Computed values

- a-SiO2 with 4.1 surface OH sites per nm², band of the symmetric C-H stretch of CH3 bonded to C (mixed with the antisymmetric C-H stretch of CH2 bonded to C and N; one mode per cell) at the reacting site after the step (O)2Hf(NEtMe)2* + H2O → (O)2Hf(NEtMe)(OH)* + HNEtMe (earlier: Hf(NEtMe)4 binds at O-H and loses NEtMe as HNEtMe, then the grafted group loses NEtMe as HNEtMe to another O-H), 1.5 nm² supercell: DFT (PBEsol) (remark: such values missed their lab check in r2SCAN+rVV10; one small patch, and a learned potential made the glass; the product may have lower forms) ω_harm 2951 cm-1
- (001)-oriented silicon (2×1 surface, bare apart from the active site), band of the symmetric Si-H stretch of SiH2 bonded to two Ge (one mode per cell) at the reacting site before the step SiH2* → SiH* + H* (bridging neighbouring atoms of two dimers in one row (Ge and Ge)), 2.4 nm² supercell: DFT (PBEsol) ω_harm 2083 cm-1